Calculated properties

formula & system & method & remark & result \\
\hline
gaseous bis(cyclopentadienyl)dimethylhafnium (HfCp2Me2) & C atom (bonded to 3 H and Hf; one of 2 alike), isolated-molecule calculation & r²SCAN+rVV10 & - & shortest C–H bond length 1.09 Å; longest C-H bond distance 1.10 Å; C-Hf bond distance 2.24 Å \\
[Hf(SO3)(OH)2(H2O)3] dissolved in water & pentagonal bipyramidal, singlet, ligand bound by 2 O; ligand, in any protonation state: sulfite & ωB97M-V/SMD//B3LYP-D4 with no outer waters & - & ε_HOMO -9.197 eV; lowest unoccupied MO energy (orbital may be spatially diffuse) 0.603 eV; implicit solvation energy -252.1 kJ/mol; dipole moment μ 17.78 D \\
non-crystalline In–Ga–Zn oxide with [In]:[Ga]:[Zn] = 1:3:6 & Ga atom (bonded to 5 O at 1.88 to 2.10 Å), melt-quench model no. 2, without defects & LAK on r²SCAN geometries & such values missed their lab check; a learned potential made the glass; the sign means little, as η is near 1 & quadrupole interaction constant C_Q of the ⁷¹Ga nucleus -19.5 MHz \\
gas-phase dissociative ionization e⁻ + SiH2(NMe2)2 → SiH2(NMe2)⁺ + NMe2 + 2 e⁻ & - & ωB97M-V//ωB97X-D3(BJ) & not checked against measurements & reaction threshold energy from thermochemistry at 0 K 10.18 eV \\